At the HSE06@PBE level, Al4SbAs3 (Amm2) shows a calculated minimum vertical band gap of 1.394 eV.
At the PBEsol level, Ru2PtPdNi4 (Pmm2) (+2% biaxial strain in the (010) plane, other dimensions held) shows an average DOS within approximately ±0.2 eV of the Fermi level of 1.829 states/eV per atom, a strain energy of 15.88 meV per atom and a mean in-plane stress (negative in compression) of 9.952 GPa.
At the MACE-MPA-0 (machine-learned potential) level, Cd4MgS8Zn3 (P3m1) (ε_[0001] = -1.6%, uniaxial) shows a volume of 23.4 Å3/atom.
According to rVV10, CH3F2NOS (P-1) ((100) in-plane biaxial strain of +2%) has a calculated bandgap of 4.40 eV.
At the HSE06 level, As4CaIr4La (P4/mmm) ((001) in-plane biaxial strain of +4.5%) (remark: doubtful) shows an average DOS within approximately ±0.2 eV of the Fermi level of 0.431 states/eV per atom.
According to r2SCAN, Co3GePdSi3 (R3) (P = 20 GPa) has an average DOS within approximately ±0.2 eV of the Fermi level of 0.395 states/eV per atom.
According to PBEsol+DMFT, CrPt6Y (P4/mmm) has a max. long-lived d moment (PM state) of 3.602 Bohr magnetons and a maximum short-time (τ = 0) d-shell moment of 3.829 Bohr magnetons.
According to r2SCAN, Lu8Fe2InGa5 (I4/mmm) has an average DOS within approximately ±0.4 eV of the Fermi level of 0.399 states/eV per atom.
At the r2SCAN+rVV10 level, SnTe2 (tin ditelluride) (P6_3mc) (biaxially strained by -3% in the (0001) plane, cell otherwise fixed) (remark: doubtful) shows an average DOS within approximately ±0.2 eV of the Fermi level of 0.377 states/eV per atom.
At the RPA@r2SCAN level, Cu2PdSi (I-4m2) shows an E_form of -0.22 eV atom⁻¹.
At the PBEsol+SOC level, Ge3Np (P4/mmm) shows an average DOS within approximately ±0.4 eV of the Fermi level of 1.169 states/eV per atom, a maximum spin magnetic moment on a single atom of 2.347 Bohr magnetons and a largest orbital moment magnitude on any atom of 1.949 Bohr magnetons.
According to r2SCAN, BeHg3S2Te2 (R3m) has an E_form of -0.28 eV atom⁻¹.
At the PBEsol+DMFT level, Al3NiY3Zn2 (P-62m) shows a max. long-lived d moment (PM state) of 0.034 Bohr magnetons, a maximum short-time (τ = 0) d-shell moment of 0.996 Bohr magnetons and an effective mass enhancement of 1.019.
At the r2SCAN+D3(BJ) level, PtS3Se3Zr2 (R3) (cell parameters taken from HfZr2S3Se3) shows a calculated bandgap of 1.23 eV.
At the r2SCAN+D3(BJ) level, AuCl3 (auric chloride) (P2_1/c) ((001) in-plane biaxial strain of +1.5%) shows a calculated minimum vertical band gap of 1.513 eV.
At the r2SCAN+D3(BJ) level, C6H9TlF3NO (P2_1/c) shows an E_form of -0.59 eV atom⁻¹.